Computed values

| crystal | symmetry | case | functional | remark | result |
|---|---|---|---|---|---|
| tetragonal Au3Ca2Sr | P4/mmm | - | HSE06 | - | density of electronic states g(E) within roughly 0.2 eV on either side of the Fermi level 0.601 states/eV per atom |
| monoclinic HfS2Se3TeZr2 | Cm | - | optB88-vdW | doubtful: it includes the strain energy of another functional's geometry | mixing enthalpy with respect to Cm HfZr2S2Se4 and Cm HfZr2S2Te4 2.846 meV/atom |
| tetragonal NiV8 | I4/mmm | neutral point defect Vac(V) (14-fold site), 27-site supercell | r²SCAN | doubtful: the result may have an error that comes from the set-up or the analysis | mean radial displacement of the defect's first coordination shell (positive outward) -0.026 angstrom |
| NaInSi2O6 | C2/c | (001) surface, 10.3 Å film | HSE06 | - | calculated smallest direct gap 2.919 eV |
| trigonal As5Ga6Sb | P31m | - | r²SCAN | - | ΔEf -0.40 eV atom⁻¹ |
| orthorhombic Cu14GeZn | Amm2 | neutral point defect V(Cu) (site 4 of 7), 48-atom host supercell, chemical potentials taken from the elemental phases | SG4 | doubtful: it includes the strain energy of another functional's geometry | E_form 1.23 eV |
| (0 1 0) monoclinic C2Hf4N3Nb surface | Cm | 9.0 Å thick film | vdW-DF3-opt1 | doubtful: it includes the strain energy of another functional's geometry | surface energy per unit area 1.91 J/m^2 |
| (0 0 1) orthorhombic Ge2LaNi surface | Pnma | 15.7 Å thick film | vdW-DF2 | doubtful: it includes the strain energy of another functional's geometry | surface energy per unit area 0.88 J/m^2 |
| cubic Al16Rh7Ti6 | Fm-3m | - | PBEsol+DMFT | - | maximum dynamically screened moment of a d shell in the paramagnetic state 0.207 Bohr magnetons; largest instantaneous d-shell magnetic moment 1.651 Bohr magnetons |
| (0 1 0) orthorhombic AgPd8Zn2 surface | Immm | 10.3 Å thick film | HSEsol | doubtful: it includes the strain energy of another functional's geometry | surface energy per unit area 1.63 J/m^2 |
| HfSn4S9Se | Cm | - | rVV10 | - | CBM effective mass 0.68 m0 |
| HfCoSi | Pnma | Cd substituting for Hf, 1 in 8 | r2SCAN+SOC | - | density of electronic states g(E) within roughly 0.4 eV on either side of the Fermi level 0.636 states/eV per atom |